Simulation summary

(10-10) hexagonal Ca3Pt2In3 surface [P-62m], slab thickness = 6.4 Å by DFT (PBEsol) (remark: doubtful) → density of states within about 0.2 eV of the Fermi level 0.774 states/eV per atom
CaSc2Pd2 [P4/mbm] by r2SCAN+SOC (remark: doubtful) → density of states within about 0.2 eV of the Fermi level 0.708 states/eV per atom
(10-10) hexagonal Nb2CrFe3 surface [P63/mmc], slab thickness = 4.2 Å by DFT (PBEsol) → density of states within about 0.2 eV of the Fermi level 1.445 states/eV per atom, spin polarisation near the Fermi level -21.42 %, largest spin moment on one atom 2.071 μB
rhombohedral TaTe2 [R3m], nanosheet, 3 monolayers by rVV10 → density of states within about 0.2 eV of the Fermi level 0.965 states/eV per atom
(11-20) hexagonal Ni3GeSi surface [P-6m2], slab thickness = 7.6 Å by DFT (PBEsol) → density of states within about 0.2 eV of the Fermi level 0.527 states/eV per atom
(100) tetragonal Ga6Sn surface [P4/nbm], slab thickness = 8.6 Å by hybrid DFT (HSE06) (remark: doubtful) → density of states within about 0.2 eV of the Fermi level 0.321 states/eV per atom
(110) tetragonal NbPd2 surface [I4/mmm], slab thickness = 11.8 Å by optB88-vdW → density of states within about 0.2 eV of the Fermi level 0.782 states/eV per atom
tetragonal Ba3O2 [I41md] by optB88-vdW → density of states within about 0.2 eV of the Fermi level 0.495 states/eV per atom